Computed values

crystal, symmetry, case, functional, remark, result
hexagonal perovskite barium nickelate, -, -2% biaxial strain in the (11-20) plane, GGA-PBEsol, -, "directionally averaged hole effective mass (harmonic mean) 1.869 m_0; strain energy per atom 7.761 meV atom⁻¹; average in-plane normal stress (+ tensile, − compressive) -4.681 GPa"
Rb2LiNF6, Fm-3m, -, SCAN+rVV10, doubtful, directionally averaged hole effective mass (harmonic mean) 3.568 m_0
ScZrTaO6, P-31c, on the lattice of ScTiTaO6, HLE17, -, directionally averaged hole effective mass (harmonic mean) 1.341 m_0
ordered Al₁.₅Ga₀.₅Se₃, Cm, -1.5% biaxial strain in the (001) plane, DFT-LDA, -, directionally averaged hole effective mass (harmonic mean) 0.456 m_0